Calculated properties

CdZn<sub>7</sub>S<sub>8</sub> [Pm], Al<sub>Zn</sub> (site 4 of 7), 1 in 14
functional: r²SCAN
lattice constant a: 6.715 Å
lattice constant b: 3.855 Å
lattice constant c: 12.63 Å
mean distance from the doped site to its 4 nearest neighbours: 2.296 Å
change in volume per atom: 0.880 %

CuInTe2 [I-42d], Au substituting for In, 1 in 8
functional: GGA-PBEsol
theoretical gap between filled and empty levels: 0.000 eV

GaAl<sub>3</sub>P<sub>3</sub>Bi [R3m]
functional: HISS
volume: 22.6 Å³ per atom

In<sub>4</sub>P<sub>3</sub>As(11-20) surface [P3m1], 4.2 Å film
functional: HSE
mean distance to the nearest neighbour: 2.498 Å
distance between the film's outermost nuclei: 2.799 Å
shortest distance between two atoms: 2.483 Å

BaCa<sub>2</sub>As<sub>2</sub>O<sub>8</sub> [R-3]
functional: DD-RSH-CAM
theoretical widest gap near the Fermi level: 7.902 eV
theoretical gap between filled and empty levels: 7.902 eV

Ti5Pd6Al [Immm]
functional: PET-OMat-S (machine-learned potential)
volume: 15.5 Å³ per atom

fluorite-type PtSn<sub>2</sub>
functional: GGA-PBEsol
formation energy: -0.49 eV per atom

ZrSHCl [R3m], atomically thin sheet, 2 layers
functional: rev-vdW-DF2
remark: doubtful
electron affinity: 6.02 eV

Sc<sub>4</sub>PSe<sub>2</sub>S [P2/m], v<sub>Se</sub><sup>0</sup> (site 2 of 2), 32-atom cell, from the pure elements
functional: HSE
remark: doubtful: it includes the strain energy of another functional's geometry
formation energy: 3.93 eV

MgScNi [P-62m], (10-10) surface, 6.1 Å film
functional: GGA-PBEsol
work function: 3.38 eV

HgZn<sub>2</sub>SSe<sub>2</sub> [I-4m2]
functional: GGA-PBEsol
remark: without LO-TO splitting
highest zone-center phonon: 281 cm⁻¹

CaCu4In8 [C2/m], neutral In vacancy (site 4 of 4), 26-atom cell, from the pure elements
functional: r2SCAN+D4
formation energy: -0.05 eV

Na<sub>2</sub>TcI<sub>6</sub> [R-3]
functional: OFR2
density of states within about 0.4 eV of the Fermi level: 0.847 states/eV per atom

Ti8V4Pd3Au [Cm]
functional: HSE
theoretical band gap: 0.00 eV

alpha2-trititanium aluminide, Na<sub>Ti</sub>, 1 in 18
functional: r²SCAN
remark: doubtful: the moment doesn't fit the electron count, so bands are partly filled on this k-mesh
net spin moment of the cell: 2.453 μB
largest spin moment on one atom: 0.541 μB

ScZr<sub>2</sub>Rh<sub>4</sub>Zn(11-20) surface [R-3m], 9.0 Å film
functional: r²SCAN
work function: 4.11 eV

MoSTe, atomically thin sheet
functional: HSE
theoretical widest gap near the Fermi level: 1.635 eV
theoretical gap between filled and empty levels: 1.635 eV

Sc<sub>3</sub>InN<sub>4</sub> [Cmmm], In<sub>Sc</sub><sup>0</sup> (site 3 of 3), 32-atom cell
functional: CAM-B3LYP
theoretical widest gap near the Fermi level: 5.037 eV
theoretical gap between filled and empty levels: 5.037 eV

platinum(IV) sulfide (PtS<sub>2</sub>) [P6<sub>3</sub>mc], atomically thin sheet, 1 layer
functional: MS2
ionization energy: 6.59 eV

titanium orthosilicate (TiSiO<sub>4</sub>) [P6<sub>3</sub>mc]
functional: rigid-ion Morse (force field)
volume: 20.0 Å³ per atom

MnSn(10-10) surface [P6/mmm], 7.7 Å film
functional: r²SCAN
magnetic moment: 1.73 μB per atom

D022 Pd<sub>3</sub>In, Au<sub>In</sub>, 1 in 8
functional: PET-MAD-S 1.6 (machine-learned potential)
substitution energy: 1.68 eV

Si<sub>5</sub>C [Cmc2<sub>1</sub>], Ge<sub>C</sub>, 1 in 6
functional: vdW-DF-cx
density of states within about 0.4 eV of the Fermi level: 0.067 states/eV per atom

gallium vanadate (GaVO<sub>4</sub>) [Cmcm], (110) surface, 9.2 Å film
functional: HSE03
theoretical smallest direct gap: 1.558 eV